Within N12, a Cd dopant on a Cu site (6-fold site) in CuFeSe2 (copper iron diselenide) [No. 111] (1/8 substitution) is found to have a calculated gap between filled and empty levels of 0.000 eV.